Ga2AlN2P (space group P3m1, no. 156), pressurized to 15 GPa / r²SCAN / change in volume: -8.661 %
VMo4Sn (space group Cmmm, no. 65), pressurized to 3 GPa / r²SCAN / density of states within about 0.2 eV of the Fermi level: 0.912 states/eV per atom
CHCl3 (space group P63), at 3 GPa / HSE06+D3 / calculated band gap: 6.63 eV
TiNb2AlC2 (space group P63/mmc), on the lattice of TiMo2AlC2 / r2SCAN+SOC / density of states within about 0.4 eV of the Fermi level: 0.249 states/eV per atom
Fe5Ga (space group P4/mmm, no. 123) / GGA-PBEsol / magnetic moment: 1.70 μB per atom
GaAlBP3 (space group Cm, no. 8), lattice parameters set to GaAlBAs3 values / HSE / mean distance to the nearest neighbour: 2.197 Å / mean distance from the P site to its first shell of neighbours: 2.243 Å
indium nitride, shear strain of +3.38% between the [1-100] and [11-20] directions / HSE / calculated band gap: 0.66 eV; vs lab value: unstrained InN (P63mc): band gap = 0.7 eV (300 K, direct)
NaCaP (space group F-43m) / GGA-PBEsol / bulk modulus: 40 GPa
Ta4Co5P5 (space group I-4, no. 82), pressurized to 4 GPa / HSE (remark: doubtful) / electron effective mass: 2.13 electron masses
Ni13CoIr2 (space group P4/mmm, no. 123) / PBEsol+DMFT / largest lasting moment of a d shell in the paramagnet: 1.527 μB / largest instantaneous moment of a d shell: 1.815 μB
Cs3LuF6 (space group Fm-3m) / r²SCAN / volume: 23.9 Å³ per atom
sodium tin bromide (space group P1, no. 1), Cm configuration, 57% heteroatomic pairs / B1WC / calculated band gap: 2.64 eV
GeRuSi (space group Pnma) / GGA-PBEsol / formation energy: -0.33 eV per atom
Zr2Fe2Cu (space group C2/c, no. 15) / PET-OMat-S (machine-learned potential) / shear modulus (Hill average): 39.56 GPa / Young's modulus (Hill average): 108.1 GPa / Poisson's ratio (Hill average): 0.366 / longitudinal speed of sound in a polycrystal: 4.972 km/s / transverse speed of sound in a polycrystal: 2.284 km/s / elastic Debye temperature: 306.2 K
Ni5CuIn4 (space group P4/mmm, no. 123) / MACE-MPA-0 (machine-learned potential) / volume: 14.8 Å³ per atom
MnNi5Cu6 (space group Immm, no. 71), pressurized to 3 GPa / GGA-PBEsol / density of states within about 0.4 eV of the Fermi level: 1.002 states/eV per atom / spin polarisation near the Fermi level: -13.84 % / largest spin moment on one atom: 3.344 μB
Bi5SbS4Te5 (space group P3m1, no. 156), (0001) biaxial strain, ε∥ = +2%, ε⊥ = 0 / HSE06+D3 / mean distance to the nearest neighbour: 2.936 Å / shortest distance from Te to its first shell of neighbours: 2.977 Å / longest distance from Te to its first shell of neighbours: 3.255 Å
H4GeNCl3 (space group R3) / r2SCAN+rVV10 / calculated smallest direct gap: 2.585 eV
ordered In0.8Ga0.2As0.2Sb0.8 (space group Imm2, no. 44) / SevenNet-0 (machine-learned potential) / formation energy: -0.14 eV per atom
silver tetracyanoborate (space group P-43m, no. 215) / GGA-PBEsol (remark: doubtful) / hole mass (harmonic mean over directions): 3.954 m_e
TaV2CrN4 (space group R3m, no. 160) / PET-OMat-S (machine-learned potential) / shear modulus (Hill average): 110.4 GPa / Young's modulus (Hill average): 290.1 GPa / elastic constant C11: 406.7 GPa / elastic constant C12: 208.1 GPa / elastic constant C13: 192.9 GPa / elastic constant C33: 349.2 GPa
SrAg2GeS4 (space group Pmn21) / Hartree-Fock / calculated smallest direct gap: 9.292 eV
TaNbCN (space group R-3m, no. 166), [0001] axis strained uniaxially by +3.6% / PET-OMat-S (machine-learned potential) / volume: 11.4 Å³ per atom
SrTiF6 (space group R-3m) / GGA-PBEsol / formation energy: -3.64 eV per atom
C12H10Cl2ZnN2O4 (space group P-1, no. 2), [100] axis strained uniaxially by -3% / r2SCAN+D3(BJ) (remark: doubtful: the cell isn't fully relaxed) / volume: 10.1 Å³ per atom
ReWCr10 (space group P-1, no. 2), +3% isotropic strain within the (001) plane / r²SCAN / density of states within about 0.4 eV of the Fermi level: 0.801 states/eV per atom / mean in-plane stress, positive in tension: 13.79 GPa
Fr2AgCl6 (space group Fm-3m, no. 225), pressurized to 1.5 GPa / r²SCAN / volume: 28.6 Å³ per atom
Sb3AlN2As2 (space group P3m1, no. 156) / HSE / lowest optical phonon at the zone centre (negative if imaginary): 13.04 cm⁻¹
Li2TlAsS4 (space group I-42m, no. 121), +1.5% isotropic strain within the (100) plane / TASK / electron effective mass: 0.94 electron masses
BeHgGe2P4 (space group Fmm2) / r²SCAN / calculated band gap: 0.45 eV
ordered CdS0.25Se0.5Te0.25 (space group Amm2, no. 38), pressurized to 2 GPa / vdW-DF-cx / volume: 27.7 Å³ per atom
Mn2Pt3 (space group I4/mmm) / optB88-vdW (remark: not the ground state) / density of states within about 0.2 eV of the Fermi level: 0.681 states/eV per atom / spin polarisation near the Fermi level: 16.92 % / largest spin moment on one atom: 3.770 μB